Calculations on a surface Co atom (bonded to 9 Co, and to 2 F of the adsorbate; 0.2 Å above the adsorbate-free surface's top heavy atom; one of 2 alike) beside the adsorbed product of the step MoF6 → MoF5* + F* on bare Co(0001) (coverage 1.19 per nm²) with RPBE ΔSCF on r²SCAN+rVV10 geometries (remark: its lab check passed, but had no case like this; its calibration, in a metal, may not carry over; the product may have lower forms; about the mean of a spin-split line) yield a core-level Co 2p3/2 binding energy (from the Fermi level, calibrated to one measured line) of 778.04 eV.